Calculated properties

Within PET-OMAD-S (machine-learned potential), ZrPtPd2 (space group P4/mmm) is found to have an arithmetic mean of the Voigt and Reuss shear moduli of 91.92 GPa, a VRH-averaged elastic modulus E of 237.7 GPa, an elastic stiffness coefficient c11 of 290.4 GPa, an elastic stiffness coefficient c12 of 151.3 GPa, an elastic stiffness coefficient c13 of 138.7 GPa and an elastic stiffness coefficient c33 of 286.1 GPa.

tetragonal ZrCrN (space group P4/nmm, tetragonal) was studied in MACE-MPA-0 (machine-learned potential), where its arithmetic mean of the Voigt and Reuss shear moduli equals 113.5 GPa, its VRH-averaged elastic modulus E equals 292.9 GPa, its elastic stiffness coefficient c11 equals 427.1 GPa, its elastic stiffness coefficient c12 equals 193.2 GPa, its elastic stiffness coefficient c13 equals 120.5 GPa and its elastic stiffness coefficient c33 equals 384.4 GPa.